Computed values

GeSb2Te4, 2D sheet, +1% biaxial strain in its plane
functional: PET-OMat-S (machine-learned potential)
total energy per atom referenced to zero strain: 1.119 meV per atom
mean in-plane 2D stress (positive = tensile): 0.753 N/m

hexagonal HfSiC2 in No. 186, +0.5% biaxial strain in the (10-10) plane
functional: HSE06@PBE
calculated minimum vertical band gap: 1.767 eV